Ir1 Si1 Tb1 (Pnma, No. 62), (101) facet, Tb₂Si termination above Ir by r2SCAN meta-GGA -> work function 2.85 eV
CaF2-type CoSi₂, (110) facet, half a plane of CoSi₂ termination above CoSi₂ by r2SCAN meta-GGA -> work function 5.00 eV; vs experiment: CoSi2 (Fm-3m): work function = 4.62 eV (polycrystal)
Ti4CO (I41md), (110) surface, ending in 2 Ti over CO by r2SCAN meta-GGA -> work function 3.37 eV
C1 Ga1 Nb2 (R3m, No. 160), (0001) facet, Nb termination above C by r2SCAN meta-GGA -> work function 4.70 eV
F2 Ni1 Pt1 (R3̄m, No. 166), (0001) facet, Pt termination above F by r²SCAN+rVV10 -> work function 6.78 eV
Eu1 Ge1 Zn1 (P6₃/mmc, No. 194), (101̄0) facet, half a plane of Eu termination above ZnGe by r2SCAN meta-GGA -> work function 2.28 eV
Mg4 Mn6 O15 Rb1 (Im3̄m, No. 229), (310) facet, Mn (out of Mn₂O₂) termination above 2 O, O, RbMg₂O, O, 2 O, Mn₂O₂ and O by r2SCAN meta-GGA -> work function 4.34 eV
Fe6 Ge6 Ti1 (P6/mmm, No. 191), (0001) facet, half a plane of Ge termination above Ge by r2SCAN meta-GGA -> work function 5.09 eV
P1 Te1 Y2 (P6₃/mmc, No. 194), (101̄1) facet, Y termination above P by r²SCAN+rVV10 -> work function 2.91 eV
Au3 Cu1 (Pm3̄m, No. 221), (100) facet, CuAu termination above 2 Au by r2SCAN meta-GGA -> work function 4.88 eV
B6 Fe12 La1 (R3̄m, No. 166), (022̄1) facet, 2 Fe termination above Fe₂B by r2SCAN meta-GGA -> work function 4.52 eV
CaPt3Ga2 (P6/mmm), (10-10) surface, ending in CaPt over Ga by r2SCAN meta-GGA -> work function 4.00 eV